Simulation summary

r2SCAN+U shifted to the HSE06 gap run on MgMn4Si8O22 in P1 finished: refractive index at 589 nm (at 30° from b) = 1.64, refractive index at 589 nm (at 57° from a) = 1.83, refractive index at 589 nm (at 16° from c) = 2.33
r2SCAN+U shifted to the HSE06 gap run on CrCo3O8 in Cc finished: refractive index at 589 nm (along b) = 2.69, refractive index at 589 nm (at 5° from a) = 2.80, refractive index at 589 nm (nearly perpendicular to the ab plane) = 3.33